4H-silicon carbide, Cr atom occupying a C lattice site (Cr(C)), Cr_C at the k site of the 4H polytype, relaxed off-site to a vacancy-interstitial-like geometry, +1 charge state with 3 unpaired electrons, 1×10²⁰ defects cm⁻³, RTA at 300 K without free-carrier scattering by PBEsol (partly with r²SCAN force constants) + T-matrix and Boltzmann transport (remark: the same calculation in r2SCAN missed its lab check on dopants that give free carriers; the defect's scattering is probably a little low; leaves out scattering by the defect's spin or reorientation; from a small supercell, whose images affect the defect strongly) => phonon frequency at 50% cumulative lattice thermal conductivity 2.3 THz, phonon mean free path ℓ at which the normalised accumulated κ is 50% 1400 nm